Computed values

[HSE06] InGa4Te7 (space group Pmn21, no. 31): calculated widest DOS gap near the Fermi level EF = 1.361 eV
[LDA] Y2CoNi4Ge3 (space group P-4m2, no. 115), As at the Ge position (AsGe) (5-fold site), 1 of 9 replaced: N(E) within ~0.4 eV of EF = 0.851 states/eV per atom, spin polarization P close to the Fermi level = -19.94 %, largest single-site spin moment (m_max) = 1.405 Bohr magnetons